Simulation summary

We ran PBEsol + Landauer transport on a twin boundary on the (22-47) plane of WC-type TaN (remark: the same calculation in r2SCAN missed its lab check on pure metals' clean boundaries; a lower structure may exist; sensitive to the cell, as the crystal has few channels) and found that its specific resistance is 44.3 fΩ m², its mean electron reflection probability is 61.4 % and its areal Landauer conductance is 0.01386 ×10¹⁵ S/m².

We ran r2SCAN on an ordered substitutional alloy with Sn occupying 1/8 of the Ga sites in GaAs (F-43m) (electrically neutral F-43m cell of Ga7SnAs8, tensile test along [111], fully relaxed apart from the imposed strain) and found that its true stress in tension at 1% strain is 0.65 GPa, its true stress in tension at 2.5% strain is 1.99 GPa, its true stress in tension at 5% strain is 4.32 GPa, its true stress in tension at 7.5% strain is 6.59 GPa, its true stress in tension at 10% strain is 8.52 GPa and its true stress in tension at 12.5% strain is 9.96 GPa.

We ran r2SCAN on a Ga atom (bonded to 4 O; 3.39 Å from the defect) at an O vacancy holding two H (charge +2; as one H on metal and a hydroxyl; the missing O was bonded to 2 Ga and 1 Zn; nearest metals Ga at 1.8 Å, Ga at 1.9 Å, Zn at 3.2 Å, Ga at 3.4 Å and Ga at 3.5 Å) in amorphous Ga-Zn oxide (Ga:Zn = 2:1) (remark: not checked against measurements; a learned potential made the glass; without the cell's charged background, about 0.2 eV higher per unit of positive charge; with the core hole its sign may differ) and found that its Ga 1s binding energy shift in the initial-state approximation, relative to the Ga mean in the pristine film is -0.22 eV and its initial-state contribution to the Ga 1s binding energy shift, referenced to the same atom with no defect present is 0.09 eV.

When the gas-phase reaction [AlH2Me]2 → 2 AlH2Me is calculated with a collision-limit estimate on ωB97M(2)//PBE0-D3(BJ) (remark: not checked against measurements), the log10 of the upper-bound first-order rate constant (s⁻¹) in the high-pressure limit at 200 °C is 3.2, the log10 of the upper-bound first-order rate constant (s⁻¹) in the high-pressure limit at 300 °C is 5.9 and the log10 of the upper-bound first-order rate constant (s⁻¹) in the high-pressure limit at 400 °C is 7.8.

We ran r²SCAN on HSE06 geometries on a Mn-on-Hf substitution in zircon-type HfSiO4 (charge +2, spin 5/2, about Cs symmetry, nucleus: Si with 4 O at 1.60 to 1.66 Å, 2.64 Å from the atom with the most spin) (remark: the isotropic part lacks core polarization) and found that its isotropic ²⁹Si hyperfine parameter A_iso is -3.64 MHz and its A_dip(²⁹Si) (A∥ = A_iso + 2A_dip) is -0.67 MHz.

When H atom transfer from adsorbed CH3NH2 to the Al-terminated Ni2Al3(10-11) surface, leaving CH3NH* is calculated with harmonic transition-state theory on r²SCAN+rVV10//rev-vdW-DF2 (remark: the same calculation in rev-vdW-DF2 missed its lab check on barriers), the log10 k_fwd (s⁻¹) at 200 °C is 5.2, the log10 k_fwd (s⁻¹) at 300 °C is 6.5, the log10 k_fwd (s⁻¹) at 400 °C is 7.5, the log10 of the reverse reaction rate per site in s⁻¹ at unit coverages and 300 °C is -2.0 and the reactive sticking coefficient at 300 °C (log10) is 0.0.

We ran r²SCAN ΔSCF on r²SCAN+rVV10 geometries on a surface Al atom (bonded to F and 4 O, and to C of the adsorbate; 1.8 Å below the adsorbate-free surface's top heavy atom) beside intact adsorbed CF2 on amorphous Al2O3 with 7.2 F per nm² (coverage 0.90 per nm²) (remark: its lab check passed, but had no case like this; one small patch, and a learned potential made the glass; the surface is metastable, as it has a lower form; at best metastable, as a reacted form is lower) and found that its Al 2p3/2 binding energy shift relative to the substrate peak is 0.60 eV, its Al 2p3/2 core-level shift excluding final-state screening, relative to the same line of the substrate is 0.46 eV and its final-state contribution to the Al 2p3/2 core-level shift relative to the substrate peak is 0.14 eV.

We ran r²SCAN+rVV10 on (Zn, Hf)-codoped w-Al0.67Sc0.33N with Zn on 2.08% and Hf on 2.08% of cation sites (zero pressure, single Al30Sc16HfZnN48 SQS realization, lowest switching path found with all atoms free to move independently, 48 f.u.) and found that its transition-state volume per cation is 22.06 Å^3, its axial ratio c/a at the transition state is 1.255 and its calculated energy gap (at the transition state) is 2.0 eV.

We ran r²SCAN+rVV10 with HSE06 band edges on a Pt-on-Zn substitution in ordered Mg0.5Zn0.5Se (P-4m2) (chemically ordered alloy) and found that its zero-phonon line for hole capture in charge state -1 is 1.79 eV, its relaxation energy for hole capture in charge state -1 is 0.78 eV, its average phonon energy for hole capture in charge state -1 is 15 meV, its Huang–Rhys factor (lower bound) for hole capture in the -1 charge state is 51.8, its classical NMP hole-capture barrier (initial charge state -1) is 0.32 eV and its FWHM at 300 K of the luminescence from hole capture by a centre of charge -1 is 0.48 eV.

When adsorbed F* on the (110) facet of W (Im-3m) (F bound to 3 terrace W midway between steps, F–F spacing 8.2 Å parallel to the steps, which run along [1-11] between 11.6 Å terraces on non-reconstructed vicinal (5 4 -1)) is calculated with PBEsol (remark: not checked against measurements), the E − E(most stable terrace site) is 0.07 eV.

When the complex formed by a F-on-O substitution and a vacant O site in rhombohedral LaAlO3 (in the lowest-lying minimum on its diffusion path) is calculated with PBEsol (remark: rough, as the host's stress is far from linear; a rival form or path lies close; the pair may not be bound; not checked against measurements), the min eig(P_ij), elastic dipole tensor, q = +1, E_F − E_VBM = 0 (positive for expansion) is -4.4 eV, the intermediate principal value of the elastic dipole tensor (positive = expansive) for charge state +1, Fermi level at the VBM is 1.3 eV and the P_1 in the +1 charge state for E_F = E_v (elastic dipole principal values ordered P_1 ≥ P_2 ≥ P_3, positive for dilatation of the crystal) is 1.5 eV.

When a coherent, periodic multilayer of rock-salt-type MgO and ZnO with layers parallel to (110) (2 and 1 cation planes in turn, stress-free, space group Immm, pseudocubic axes a ≤ b) is calculated with r²SCAN+rVV10 (remark: this method missed its lab check), the soft-mode frequency along the a axis is 180 cm⁻¹, the wavenumber of the soft transverse optical phonon polarised along b is 180 cm⁻¹, the wavenumber of the soft transverse optical phonon polarised along c is 250 cm⁻¹, the soft-mode fraction of the ionic dielectric tensor component ε_ion,aa is 0.14, the Δε_soft/ε_ion along b is 0.14 and the soft-mode share of the c-axis lattice permittivity is 0.21.

We ran r2SCAN on an O atom (bonded to 1 In, 1 Ga and 2 Zn; 2.82 Å from the defect) at an O vacancy with one H 2.1 Å away (charge -1; as H on metal; the missing O was bonded to 1 Ga and 2 Zn; the metals nearest to the vacant site are Ga at 1.5 Å, Zn at 1.6 Å, Zn at 1.9 Å, Ga at 3.3 Å and Zn at 3.4 Å) in amorphous In-Ga-Zn oxide (In:Ga:Zn = 1:1:4) (remark: such values missed their lab check; a learned potential made the glass; it may ionize in a larger cell; metals trap two of the electrons, and in HSE06 such forms are almost never as stable as charge +1) and found that its ¹⁷O quadrupolar coupling constant C_Q is 3.33 MHz and its electric field gradient asymmetry parameter is 0.51.

We ran rev-vdW-DF2 on F2 adsorbed on the clean Al(111) surface (coverage 0.91 per nm², reacted: split into 2 × F (on Al), 1 F-F bond opened) (remark: the same calculation in r2SCAN+rVV10 missed its lab check) and found that its adsorption energy with surface reaction, referenced to the gas-phase molecule (exothermic negative) is -8.31 eV.

We ran r²SCAN+rVV10 on ZrO2 (Pca2₁) (biaxial strain -2% in the (011) film plane, domain-wall-free switching through Pbcm with oxygen anions penetrating the cation planes) and found that its mean anion displacement between the two polarization states, relative to the cations is 0.667 angstrom and its mean effective charge of an anion over its switching displacement is -2.00 e.

When a Ga atom (bonded to 4 O at 1.81 to 1.89 Å) (the higher in coupling of 2 such) in amorphous indium-gallium oxide (1:5 In:Ga) (pristine, quenched model 3) is calculated with LAK on r²SCAN geometries (remark: such values missed their lab check; a learned potential made the glass), the gallium-71 quadrupolar coupling C_Q is -17.4 MHz.